DFT results

## tetragonal La2Ni4P3 (I-4m2), neutral La vacancy (VLa), 36-atom supercell, elemental reference states
MACE-MPA-0 (machine-learned potential) results
ΔE_f: 4.14 eV

## rhombohedral BaSrCuGe (R3m), (11-20) surface, 6.5-Å-thick slab
HSE results
workfunction: 2.62 eV

## tetragonal Si4CGe3 (P-4m2), P at the Ge position (PGe) (site 1 of 2), 1 out of 12
r2SCAN+SOC results
remark: doubtful: it includes the strain energy of another functional's geometry
substitutional energy: -0.36 eV

## rhombohedral Cs2InBiI6 (R-3), (10-10) surface, 7.7-Å-thick slab
GGA-PBEsol results
CBM depth below vacuum: 4.00 eV

## L12 Pt3Ag (Pm-3m), Pd substituting for Pt, 1 in 24
GGA-PBEsol results
substitutional energy: -0.09 eV

## orthorhombic Hf5Co2Pt (Fmmm), Cu at the Co position (CuCo), 1 out of 8
r²SCAN results
lattice parameter a: 8.967 angstrom
lattice constant b: 9.751 angstrom
unit-cell parameter c: 13.23 angstrom
average bond length at the dopant site (9 nearest neighbors): 2.715 angstrom
volume change per atom: 0.592 %

## orthorhombic beryllium silicon nitride (Pna2_1), (100) surface, 10.0-Å-thick slab
BEEF-vdW results
remark: doubtful: it includes the strain energy of another functional's geometry
surface energy: 2.52 J m⁻²

## Au13Cu3 (Amm2)
HSE12s results
remark: doubtful
DOS within ~0.4 eV of E_F: 0.206 states/eV per atom

## tetragonal ordered Cs0.5Li0.5I (P4/nmm), (100) surface, 11.0-Å-thick slab
HSE results
IP: 6.46 eV

## SrAl2S4 (I422)
HSE results
effective mass of electrons: 0.54 mₑ

## hexagonal Sc3CoIn (P6_3/mmc), (10-10) surface, 11.8-Å-thick slab
r2SCAN+rVV10 results
calculated band gap: 0.00 eV

## hexagonal CaPd4Al6 (P-6m2), Ni at the Pd position (NiPd) (9-fold site), 1 out of 12
GGA-PBEsol results
substitutional energy: 0.32 eV

## orthorhombic ordered Sn0.125Si0.875C (Fmm2)
HSE results
calculated largest eigenvalue gap in the neighborhood of the Fermi level: 2.173 eV
calculated energy gap between occupied and unoccupied states: 2.173 eV

## trigonal Pt2Ge (P31m), Sb at the Pt position (SbPt) (10-fold site), 1 out of 18
r2SCAN+SOC results
remark: doubtful: it includes the strain energy of another functional's geometry
substitutional energy: 0.87 eV

## Ba2Pt6GeAs (R-3m), (11-20) surface, 10.0 Å film
GGA-PBEsol results
DOS within ~0.2 eV of E_F: 0.412 states/eV per atom

## rhombohedral Li2AgTlCl6 (R3), Al at the Tl position (AlTl), 1 out of 4
DD-PBE0 results
calculated largest eigenvalue gap in the neighborhood of the Fermi level: 3.557 eV
calculated energy gap between occupied and unoccupied states: 3.557 eV